Relaxed structures from a DFT study of interstitial H near the interface of amorphous Al2O3 on β-Ga2O3(-201)

They can include metastable forms and reference structures, such as a clean host or a free molecule. Learned potentials proposed many of the starting structures, and made any amorphous part.

A periodic cell (Al48Ga60HO162, net moment 1 μB), relaxed in r2SCAN:
271
Lattice="10.5862 0 0 0.3246 10.5813 0 0 0 25.3893" pbc="T T T"
Al 0.433 9.923 0.024
Ga 5.939 8.673 0.136
Ga 3.655 6.646 0.231
Ga 9.853 2.24 0.336
Ga 7.797 0.14 0.415
Ga 1.676 4.209 0.475
O 3.367 4.842 0.798
O 5.425 6.934 0.772
O 7.602 9.054 0.996
O 9.566 0.457 1.147
O 0.964 2.632 1.06
O 0.384 5.489 1.06
O 8.374 6.119 1.147
O 4.747 9.951 1.087
O 6.64 1.438 1.24
O 3.865 1.901 1.236
O 6.182 4.016 1.158
O 2.582 7.696 1.264
O 10.472 8.487 1.286
O 1.825 10.421 1.296
O 8.773 3.383 1.36
Ga 6.44 5.878 2.019
Ga 4.329 3.758 2.089
Ga 2.062 1.589 2.234
Ga 1.025 7.185 2.25
Ga 8.678 8.017 2.183
Ga 3.193 9.268 2.171
Ga 5.047 0.789 2.43
Ga 7.256 2.895 2.488
Ga 9.366 4.943 2.479
Ga 10.828 10.108 2.624
O 2.738 3.213 3.132
O 4.925 5.305 3.118
O 7.107 7.357 3.134
O 9.888 6.714 3.247
O 3.302 0.375 3.294
O 5.494 2.516 3.33
O 7.659 4.629 3.352
O 2.067 6.025 3.412
O 4.28 8.179 3.401
O 1.48 8.829 3.397
O 9.244 9.445 3.433
O 0.613 1.07 3.474
O 10.514 3.915 3.544
O 6.453 10.243 3.485
O 8.324 1.755 3.577
Ga 3.777 6.49 3.967
Ga 5.978 8.526 4.019
Ga 1.649 4.356 4.073
Ga 7.784 0.096 4.159
Ga 10.002 2.258 4.157
Ga 9.76 6.883 5.132
Ga 3.199 0.519 5.161
Ga 5.383 2.647 5.199
Ga 7.566 4.768 5.211
Ga 1.386 8.954 5.247
O 4.905 0.952 5.711
O 7.085 3.077 5.746
O 9.276 5.203 5.72
O 0.859 7.276 5.736
O 3.075 9.427 5.747
O 4.228 3.846 5.933
O 1.495 4.489 5.935
O 6.416 5.968 5.938
O 3.67 6.608 5.869
O 8.616 8.061 5.944
O 5.868 8.712 5.899
O 7.694 0.261 5.997
O 2.067 1.72 5.958
O 9.876 2.391 6
O 10.799 10.171 5.974
Ga 4.862 5.384 6.94
Ga 4.109 8.354 6.948
Ga 0.514 1.135 6.984
Ga 8.116 2.03 7.019
Ga 2.688 3.255 6.971
Ga 10.299 4.147 6.991
Ga 1.909 6.237 6.961
Ga 7.064 7.491 6.956
Ga 9.245 9.589 6.985
Ga 6.265 10.484 6.979
O 9.332 0.778 8.007
O 6.559 1.444 8.014
O 0.932 2.902 7.997
O 8.745 3.573 8.022
O 3.121 5.024 7.987
O 0.363 5.661 8.013
O 5.295 7.127 7.978
O 2.542 7.78 7.967
O 7.476 9.232 7.993
O 4.728 9.892 7.988
O 1.551 0.072 8.226
O 3.733 2.199 8.211
O 5.903 4.329 8.214
O 8.096 6.433 8.223
O 10.282 8.533 8.232
Ga 3.253 0.512 8.762
Ga 5.417 2.652 8.788
Ga 7.59 4.767 8.805
Ga 9.793 6.853 8.796
Ga 1.399 8.964 8.778
Ga 5.202 7.259 9.84
Ga 9.229 0.915 9.858
Ga 0.817 3.05 9.851
Ga 3.008 5.161 9.851
Ga 7.382 9.367 9.851
O 0.332 1.369 10.434
O 2.514 3.482 10.422
O 6.886 7.696 10.448
O 9.066 9.819 10.443
O 4.697 5.598 10.451
O 3.149 0.649 10.633
O 8.076 2.115 10.648
O 10.247 4.244 10.644
O 4.039 8.446 10.627
O 1.289 9.103 10.649
O 6.225 10.575 10.623
O 5.323 2.782 10.66
O 7.497 4.901 10.682
O 1.858 6.348 10.669
O 9.693 6.998 10.672
Ga 1.392 0.287 11.634
Ga 6.515 1.535 11.635
Ga 4.674 9.99 11.612
Ga 3.562 2.422 11.657
Ga 8.697 3.665 11.653
Ga 5.73 4.537 11.707
Ga 0.293 5.771 11.677
Ga 7.925 6.638 11.713
Ga 2.49 7.88 11.658
Ga 10.12 8.742 11.67
O 4.769 1.182 12.712
O 2.025 1.815 12.663
O 6.963 3.304 12.745
O 4.166 3.959 12.685
O 6.364 6.069 12.728
O 8.566 8.178 12.69
O 2.928 9.627 12.687
O 10.751 10.286 12.659
O 9.152 5.423 12.786
O 0.725 7.545 12.79
O 7.543 0.469 12.869
O 9.736 2.604 12.861
O 1.326 4.702 12.873
O 5.697 8.937 12.864
O 3.489 6.863 12.961
Ga 9.255 0.913 13.328
Ga 0.855 3.018 13.383
Ga 7.395 9.36 13.401
Ga 3.003 5.162 13.452
Ga 5.193 7.278 13.454
Al 2.865 9.754 14.448
Al 4.718 1.244 14.492
Al 6.925 3.393 14.53
Al 9.179 5.504 14.597
Al 0.618 7.651 14.59
O 6.338 1.768 15.021
O 4.521 10.201 15.009
O 8.577 3.883 15.104
O 0.227 5.99 15.131
O 1.365 0.27 15.163
O 9.145 0.99 15.191
O 0.78 2.948 15.228
O 5.705 4.539 15.212
O 2.222 8.255 15.165
O 3.579 2.344 15.334
O 2.924 5.084 15.274
O 8.06 6.691 15.332
O 5.374 7.386 15.312
O 7.3 9.511 15.262
O 10.054 8.764 15.411
Al 6.472 6.081 15.912
Al 7.419 0.678 16.048
Al 1.929 1.766 15.985
Al 4.104 3.926 16.083
Al 9.685 2.747 16.221
Al 5.631 9.045 16.165
Al 10.595 10.367 16.151
Al 1.386 5.162 16.433
Al 8.518 8.3 16.426
Al 2.399 8.31 16.958
O 0.171 1.388 17.136
O 7.99 2.23 17.091
O 5.812 0.123 17.221
O 10.493 4.189 17.198
O 8.767 10.171 17.231
O 6.778 8.064 17.343
O 4.013 9.066 17.268
O 2.647 4.147 17.414
O 6.948 5.25 17.392
O 1.549 6.791 17.36
O 2.713 1.077 17.526
O 1.125 9.485 17.453
O 5.103 3.53 17.668
O 9.341 7.188 17.712
Al 4.171 0.148 17.923
Al 6.982 3.409 18.089
Al 1.215 0.462 18.241
Al 8.225 5.945 18.36
Al 7.526 0.477 18.676
Al 3.798 4.105 18.713
Al 0.345 7.419 18.694
Al 10.219 4.116 18.924
O 8.467 4.253 18.991
Al 6.589 8.224 19.111
H 9.641 0.047 19.209
O 6.59 1.937 19.202
O 10.7 5.757 19.571
O 2.056 7.916 19.644
O 4.354 0.436 19.682
O 9.092 0.683 19.702
O 4.127 5.553 19.663
O 7.479 6.79 19.725
O 4.888 8.318 19.712
O 7.499 9.602 19.711
O 1.073 0.201 19.913
O 0.446 2.886 19.885
O 10.246 8.632 19.894
O 3.46 2.935 20.001
Al 3.562 7.165 20.122
Al 5.179 2.084 20.307
Al 1.929 3.094 20.843
Al 4.388 9.697 20.799
Al 10.547 1.319 20.944
Al 1.184 9.104 20.86
Al 8.949 9.504 20.937
O 5.782 3.724 20.985
Al 4.982 5.293 21.349
Al 0.295 5.82 21.324
Al 7.943 6.457 21.406
O 1.641 4.671 21.689
O 9.21 5.221 21.831
O 4.041 6.859 21.803
O 2.87 9.448 21.755
O 10.524 10.263 21.855
O 5.354 1.478 21.99
O 1.542 1.826 21.959
O 0.843 7.351 21.995
O 8.6 7.995 21.959
O 6.359 6.234 22.07
O 5.52 9.306 22.078
O 9.433 2.193 22.176
O 8.095 10.563 22.257
Al 6.12 0.069 22.749
Al 5.577 3.136 22.789
O 4.253 4.402 22.773
Al 5.442 7.636 22.84
Al 8.855 3.719 22.891
Al 9.204 0.639 23.212
Al 2.62 4.758 23.203
O 7.168 3.702 23.495
Al 3.074 9.411 23.56
Al 1.718 1.713 23.698
Al 0.947 7.367 23.74
Al 8.589 8.232 23.733
O 6.874 7.938 23.994
O 3.037 0.529 24.096
O 2.037 3.397 24.157
O 2.165 6.145 24.203
O 9.84 6.998 24.24
O 4.234 8.164 24.176
O 1.487 8.958 24.235
O 0.2 1.013 24.319
O 5.254 2.409 24.418
O 9.746 4.113 24.378
O 9.384 9.703 24.357
O 6.184 10.488 24.494
O 8.233 1.643 24.632
Al 4.474 0.957 25.159
Al 6.804 2.871 25.17
Al 9.567 5.606 25.3

A periodic cell (Al48Ga60HO162, net moment 1 μB), relaxed in r2SCAN:
271
Lattice="10.5862 0 0 0.3246 10.5813 0 0 0 25.3893" pbc="T T T"
Al 0.456 9.929 0.034
Ga 5.96 8.681 0.13
Ga 3.676 6.649 0.228
Ga 7.826 0.145 0.425
Ga 9.874 2.249 0.352
Ga 1.693 4.224 0.452
O 3.385 4.845 0.802
O 5.446 6.938 0.772
O 7.609 9.067 1.013
O 0.986 2.655 1.068
O 6.204 4.014 1.143
O 0.405 5.506 1.061
O 4.758 9.951 1.09
O 9.586 0.468 1.17
O 6.648 1.436 1.242
O 3.881 1.907 1.228
O 8.388 6.129 1.154
O 2.601 7.694 1.268
O 10.487 8.493 1.299
O 1.843 10.426 1.304
O 8.809 3.388 1.393
Ga 6.458 5.881 2.018
Ga 4.342 3.758 2.086
Ga 2.076 1.596 2.232
Ga 1.04 7.184 2.247
Ga 8.69 8.022 2.186
Ga 3.208 9.271 2.168
Ga 5.063 0.79 2.419
Ga 7.27 2.897 2.477
Ga 9.38 4.945 2.483
Ga 10.842 10.11 2.632
O 2.759 3.211 3.145
O 4.94 5.307 3.114
O 7.12 7.36 3.142
O 3.315 0.381 3.291
O 5.506 2.521 3.324
O 9.898 6.715 3.251
O 7.664 4.635 3.35
O 2.079 6.026 3.416
O 4.289 8.182 3.404
O 1.493 8.829 3.401
O 9.256 9.446 3.445
O 0.627 1.075 3.481
O 6.459 10.25 3.493
O 8.328 1.761 3.585
O 10.526 3.922 3.558
Ga 3.789 6.491 3.962
Ga 5.987 8.53 4.017
Ga 1.663 4.356 4.072
Ga 7.792 0.1 4.158
Ga 10.009 2.262 4.154
Ga 9.758 6.884 5.13
Ga 3.199 0.523 5.154
Ga 5.383 2.65 5.19
Ga 7.563 4.77 5.205
Ga 1.388 8.954 5.247
O 4.903 0.959 5.714
O 9.27 5.207 5.725
O 0.856 7.278 5.74
O 7.081 3.082 5.751
O 3.074 9.434 5.75
O 4.228 3.846 5.933
O 1.496 4.489 5.936
O 6.412 5.967 5.939
O 3.67 6.609 5.867
O 8.613 8.06 5.946
O 5.867 8.714 5.899
O 7.692 0.263 5.998
O 2.067 1.719 5.96
O 9.874 2.391 6
O 10.8 10.169 5.978
Ga 4.859 5.384 6.938
Ga 4.106 8.354 6.943
Ga 0.512 1.136 6.982
Ga 8.112 2.03 7.016
Ga 2.688 3.255 6.969
Ga 10.296 4.146 6.987
Ga 1.907 6.235 6.957
Ga 7.059 7.491 6.953
Ga 9.241 9.591 6.982
Ga 6.261 10.486 6.975
O 9.326 0.778 8.008
O 6.557 1.443 8.019
O 0.928 2.901 7.995
O 8.742 3.571 8.026
O 3.115 5.023 7.987
O 0.359 5.659 8.014
O 5.288 7.126 7.976
O 2.537 7.78 7.965
O 7.469 9.232 7.992
O 4.726 9.891 7.99
O 1.545 0.076 8.232
O 3.726 2.201 8.218
O 5.894 4.33 8.219
O 8.085 6.433 8.225
O 10.272 8.535 8.232
Ga 3.25 0.511 8.762
Ga 5.411 2.651 8.789
Ga 7.583 4.765 8.801
Ga 9.785 6.853 8.786
Ga 1.391 8.965 8.77
Ga 0.804 3.049 9.844
Ga 2.99 5.158 9.849
Ga 5.18 7.258 9.835
Ga 7.358 9.367 9.845
Ga 9.208 0.914 9.856
O 0.311 1.372 10.438
O 2.496 3.482 10.432
O 6.863 7.697 10.448
O 9.038 9.822 10.448
O 4.676 5.599 10.456
O 3.14 0.651 10.636
O 4.015 8.445 10.621
O 1.262 9.104 10.641
O 6.204 10.57 10.635
O 8.055 2.107 10.661
O 5.306 2.78 10.666
O 10.232 4.234 10.65
O 7.478 4.894 10.682
O 1.837 6.347 10.666
O 9.672 6.995 10.664
Ga 1.365 0.283 11.622
Ga 6.49 1.53 11.645
Ga 2.466 7.88 11.65
Ga 4.649 9.984 11.614
Ga 3.552 2.417 11.661
Ga 8.679 3.658 11.652
Ga 5.708 4.535 11.705
Ga 0.271 5.774 11.668
Ga 7.901 6.63 11.699
Ga 10.098 8.742 11.659
O 4.763 1.192 12.741
O 2.014 1.802 12.662
O 4.146 3.96 12.694
O 6.344 6.062 12.733
O 8.55 8.162 12.691
O 2.888 9.623 12.668
O 10.72 10.288 12.662
O 6.939 3.298 12.753
O 9.128 5.421 12.777
O 0.691 7.552 12.785
O 7.504 0.465 12.892
O 9.711 2.597 12.877
O 1.3 4.708 12.871
O 5.67 8.923 12.86
O 3.459 6.868 12.963
Ga 0.843 3.013 13.343
Ga 9.22 0.905 13.35
Ga 2.978 5.166 13.448
Ga 7.369 9.341 13.379
Ga 5.166 7.266 13.458
Al 2.8 9.762 14.424
Al 4.698 1.232 14.529
Al 6.905 3.399 14.527
Al 9.152 5.522 14.577
Al 0.56 7.677 14.581
O 4.452 10.18 14.962
O 6.335 1.785 15.093
O 8.565 3.897 15.088
O 0.192 6.013 15.122
O 1.306 0.283 15.152
O 9.061 0.993 15.213
O 0.794 2.955 15.196
O 5.695 4.535 15.246
O 2.154 8.277 15.159
O 7.267 9.449 15.25
O 2.906 5.09 15.271
O 8.024 6.68 15.342
O 5.329 7.367 15.321
O 3.566 2.336 15.375
O 9.984 8.786 15.424
Al 6.438 6.084 15.946
Al 1.905 1.751 15.999
Al 7.277 0.535 16.051
Al 9.769 2.846 16.128
Al 4.078 3.935 16.103
Al 10.547 10.398 16.141
Al 5.536 9.029 16.165
Al 1.39 5.211 16.435
Al 8.465 8.249 16.409
Al 2.326 8.343 16.957
O 5.643 0.098 17.062
O 0.11 1.431 17.117
O 8.178 2.463 17.18
O 10.513 4.235 17.183
O 6.743 8.06 17.348
O 3.94 9.049 17.26
O 8.649 10.283 17.29
O 2.652 4.182 17.421
O 6.947 5.272 17.435
O 1.514 6.815 17.353
O 1.038 9.507 17.446
O 2.614 1.057 17.546
O 5.101 3.556 17.704
O 9.322 7.214 17.717
Al 4.085 0.133 17.906
H 8.684 2.08 17.919
Al 6.927 3.525 18.204
Al 1.075 0.473 18.285
Al 8.241 5.971 18.392
Al 3.781 4.12 18.739
Al 0.344 7.444 18.714
Al 7.673 0.398 18.901
Al 10.248 4.149 18.922
O 8.487 4.292 19.04
O 6.62 1.896 19.107
Al 6.576 8.211 19.128
O 10.716 5.772 19.569
O 2.071 7.925 19.627
O 4.371 0.43 19.651
O 4.133 5.569 19.662
O 7.469 6.787 19.745
O 4.88 8.324 19.709
O 0.453 2.878 19.841
O 7.484 9.55 19.784
O 1.129 0.191 19.949
O 9.081 0.699 19.865
O 10.274 8.597 19.931
O 3.461 2.922 19.994
Al 3.561 7.176 20.136
Al 5.194 2.061 20.252
Al 1.918 3.058 20.832
Al 4.401 9.707 20.797
Al 10.48 1.276 20.897
O 5.812 3.723 20.895
Al 1.208 9.121 20.863
Al 9.04 9.567 20.924
Al 5.013 5.296 21.327
Al 0.318 5.824 21.327
Al 7.974 6.484 21.425
O 1.654 4.655 21.669
O 9.235 5.233 21.839
O 4.067 6.851 21.807
O 2.899 9.432 21.76
O 5.404 1.472 21.94
O 10.574 10.241 21.91
O 1.542 1.815 21.957
O 0.896 7.333 22.005
O 8.641 8.014 21.957
O 6.385 6.228 22.077
O 5.535 9.309 22.074
O 9.471 2.204 22.218
O 8.13 10.551 22.309
Al 6.147 0.062 22.746
Al 5.606 3.119 22.748
O 4.277 4.372 22.719
Al 5.466 7.638 22.839
Al 8.883 3.726 22.898
Al 9.241 0.649 23.231
Al 2.648 4.748 23.173
O 7.181 3.694 23.466
Al 3.092 9.409 23.562
Al 1.725 1.714 23.684
Al 0.977 7.363 23.745
Al 8.617 8.265 23.717
O 6.902 7.949 23.992
O 3.049 0.529 24.09
O 2.061 3.398 24.147
O 2.197 6.128 24.199
O 9.865 7.02 24.245
O 4.256 8.161 24.178
O 0.223 1.02 24.348
O 1.513 8.953 24.252
O 5.267 2.402 24.386
O 9.75 4.133 24.396
O 9.406 9.718 24.395
O 6.186 10.489 24.49
O 8.252 1.662 24.659
Al 4.482 0.961 25.147
Al 6.809 2.869 25.147
Al 9.584 5.633 25.304

A periodic cell (Al48Ga60HO162, charge -1), relaxed in r2SCAN:
271
Lattice="10.5862 0 0 0.3246 10.5813 0 0 0 25.3893" pbc="T T T"
Al 0.45 9.927 0.02
Ga 5.95 8.679 0.125
Ga 3.671 6.646 0.229
Ga 9.866 2.242 0.336
Ga 7.809 0.149 0.407
Ga 1.692 4.211 0.476
O 3.386 4.841 0.777
O 5.442 6.938 0.751
O 0.98 2.629 1.039
O 0.408 5.5 1.046
O 7.621 9.056 0.97
O 9.579 0.463 1.133
O 6.194 4.022 1.143
O 8.39 6.126 1.131
O 4.762 9.958 1.067
O 6.651 1.446 1.219
O 3.879 1.905 1.22
O 2.592 7.705 1.243
O 8.776 3.389 1.337
O 10.487 8.496 1.268
O 1.838 10.426 1.28
Ga 6.449 5.881 2.01
Ga 4.341 3.76 2.08
Ga 2.073 1.591 2.227
Ga 1.038 7.189 2.24
Ga 8.688 8.021 2.174
Ga 3.204 9.27 2.162
Ga 5.054 0.792 2.424
Ga 7.265 2.899 2.481
Ga 9.37 4.95 2.474
Ga 10.838 10.11 2.618
O 2.744 3.219 3.111
O 4.933 5.309 3.101
O 7.115 7.362 3.115
O 9.897 6.719 3.233
O 3.31 0.376 3.28
O 5.503 2.518 3.317
O 7.665 4.632 3.34
O 2.079 6.027 3.397
O 4.289 8.18 3.384
O 1.491 8.83 3.384
O 9.251 9.45 3.416
O 0.621 1.074 3.459
O 10.524 3.914 3.524
O 6.463 10.242 3.467
O 8.335 1.755 3.56
Ga 3.788 6.491 3.966
Ga 5.986 8.526 4.015
Ga 1.658 4.36 4.067
Ga 7.791 0.098 4.154
Ga 10.01 2.261 4.154
Ga 9.76 6.883 5.124
Ga 3.2 0.519 5.154
Ga 5.385 2.646 5.191
Ga 7.567 4.768 5.204
Ga 1.388 8.953 5.238
O 4.909 0.949 5.701
O 7.088 3.074 5.737
O 9.279 5.2 5.71
O 0.862 7.273 5.728
O 3.078 9.425 5.739
O 2.065 1.718 5.949
O 4.227 3.845 5.923
O 1.494 4.488 5.929
O 6.414 5.967 5.929
O 3.67 6.609 5.867
O 8.614 8.061 5.935
O 5.868 8.713 5.895
O 7.694 0.262 5.991
O 9.876 2.39 5.995
O 10.799 10.169 5.964
Ga 4.862 5.382 6.934
Ga 7.063 7.489 6.95
Ga 4.108 8.351 6.945
Ga 0.514 1.132 6.978
Ga 8.115 2.027 7.015
Ga 2.688 3.253 6.964
Ga 10.299 4.145 6.988
Ga 1.909 6.234 6.958
Ga 9.245 9.587 6.978
Ga 6.264 10.481 6.975
O 9.331 0.773 8.002
O 6.559 1.44 8.013
O 0.931 2.897 7.992
O 8.745 3.569 8.022
O 3.119 5.018 7.983
O 0.363 5.657 8.013
O 5.295 7.122 7.975
O 2.542 7.776 7.967
O 7.475 9.228 7.989
O 4.727 9.888 7.988
O 1.546 0.07 8.226
O 3.728 2.197 8.211
O 5.899 4.327 8.213
O 8.091 6.431 8.221
O 10.277 8.531 8.23
Ga 3.249 0.508 8.76
Ga 5.414 2.648 8.785
Ga 7.588 4.763 8.802
Ga 9.79 6.849 8.793
Ga 1.396 8.96 8.774
Ga 0.809 3.043 9.845
Ga 3 5.151 9.845
Ga 5.195 7.25 9.835
Ga 7.373 9.358 9.844
Ga 9.22 0.906 9.851
O 0.321 1.364 10.441
O 2.503 3.475 10.431
O 9.054 9.814 10.449
O 4.686 5.591 10.46
O 6.876 7.69 10.456
O 3.139 0.642 10.635
O 10.239 4.234 10.648
O 4.03 8.435 10.63
O 1.277 9.094 10.649
O 6.215 10.564 10.627
O 8.068 2.105 10.653
O 5.313 2.775 10.663
O 7.488 4.895 10.685
O 1.851 6.335 10.676
O 9.683 6.989 10.676
Ga 1.38 0.277 11.63
Ga 6.503 1.525 11.63
Ga 8.688 3.656 11.649
Ga 4.663 9.979 11.609
Ga 3.552 2.41 11.657
Ga 5.72 4.528 11.706
Ga 0.283 5.761 11.675
Ga 7.915 6.626 11.713
Ga 2.481 7.869 11.653
Ga 10.111 8.731 11.665
O 4.757 1.172 12.716
O 2.018 1.798 12.675
O 6.953 3.296 12.747
O 4.159 3.945 12.697
O 6.356 6.056 12.742
O 8.56 8.163 12.697
O 2.911 9.614 12.683
O 10.741 10.274 12.665
O 9.14 5.408 12.795
O 0.712 7.532 12.791
O 7.526 0.464 12.873
O 9.722 2.6 12.872
O 1.311 4.692 12.882
O 5.683 8.928 12.869
O 3.476 6.856 12.971
Ga 9.242 0.904 13.32
Ga 0.846 3.003 13.381
Ga 2.992 5.151 13.446
Ga 7.385 9.349 13.388
Ga 5.182 7.267 13.457
Al 2.837 9.737 14.439
Al 4.696 1.227 14.494
Al 6.907 3.382 14.523
Al 9.166 5.483 14.6
Al 0.599 7.636 14.583
O 6.317 1.764 15.023
O 4.49 10.182 14.997
O 8.554 3.866 15.125
O 0.211 5.976 15.136
O 1.335 0.242 15.171
O 9.116 0.984 15.185
O 0.765 2.921 15.23
O 5.691 4.525 15.223
O 2.201 8.238 15.16
O 2.907 5.063 15.27
O 8.046 6.669 15.338
O 5.363 7.374 15.323
O 7.293 9.494 15.254
O 3.56 2.32 15.353
O 10.03 8.746 15.401
Al 6.456 6.064 15.914
Al 7.38 0.654 16.035
Al 1.905 1.733 15.989
Al 4.086 3.909 16.082
Al 10.552 10.348 16.149
Al 9.676 2.723 16.216
Al 5.611 9.043 16.162
Al 1.38 5.154 16.431
Al 8.501 8.277 16.407
Al 2.383 8.298 16.95
O 0.131 1.366 17.134
O 7.98 2.189 17.123
O 5.755 0.11 17.16
O 10.493 4.174 17.194
O 8.777 10.175 17.217
O 6.786 8.073 17.341
O 3.99 9.049 17.266
O 2.65 4.152 17.422
O 6.941 5.246 17.405
O 1.543 6.778 17.357
O 2.658 1.043 17.535
O 1.083 9.443 17.455
O 5.102 3.514 17.668
O 9.337 7.187 17.704
Al 4.14 0.138 17.91
Al 6.973 3.408 18.087
Al 1.141 0.424 18.245
Al 8.226 5.946 18.363
Al 7.669 0.528 18.645
Al 3.809 4.117 18.71
Al 0.343 7.443 18.673
Al 10.236 4.124 18.921
O 8.477 4.25 18.992
Al 6.641 8.275 19.104
O 6.603 1.93 19.2
O 4.158 5.569 19.643
O 10.708 5.771 19.56
O 2.089 7.929 19.628
O 4.356 0.449 19.666
O 7.503 6.819 19.724
O 4.932 8.346 19.696
O 7.591 9.648 19.677
O 1.081 0.197 19.919
O 9.002 1.006 19.859
O 0.485 2.91 19.882
O 10.265 8.632 19.899
O 3.482 2.952 20.003
Al 3.603 7.187 20.093
Al 5.182 2.085 20.289
H 8.45 1.609 20.39
Al 1.955 3.118 20.845
Al 1.206 9.104 20.846
Al 4.409 9.714 20.791
Al 10.613 1.315 20.939
Al 8.997 9.507 20.932
O 5.807 3.732 20.967
Al 5.008 5.306 21.333
Al 0.319 5.84 21.311
Al 7.966 6.477 21.404
O 1.664 4.693 21.684
O 2.895 9.461 21.746
O 9.232 5.24 21.822
O 4.074 6.878 21.776
O 10.54 10.275 21.845
O 5.374 1.488 21.972
O 1.574 1.839 21.955
O 0.867 7.369 21.983
O 8.617 8.015 21.96
O 6.384 6.241 22.063
O 5.56 9.318 22.051
O 7.795 0.014 22.237
O 9.462 2.221 22.176
Al 6.144 0.082 22.737
Al 5.598 3.147 22.776
O 4.272 4.412 22.75
Al 5.464 7.652 22.826
Al 8.881 3.744 22.895
Al 9.226 0.655 23.212
Al 2.643 4.771 23.2
O 7.189 3.713 23.48
Al 3.092 9.426 23.552
Al 1.739 1.725 23.7
Al 0.97 7.38 23.73
Al 8.607 8.239 23.738
O 6.892 7.947 23.981
O 3.06 0.543 24.084
O 2.057 3.409 24.146
O 2.192 6.164 24.183
O 9.863 7.009 24.228
O 4.26 8.187 24.151
O 1.505 8.973 24.219
O 0.219 1.02 24.303
O 9.402 9.714 24.341
O 5.276 2.419 24.401
O 9.772 4.134 24.369
O 6.205 10.499 24.476
O 8.253 1.651 24.616
Al 4.499 0.965 25.152
Al 6.824 2.882 25.165
Al 9.592 5.621 25.296
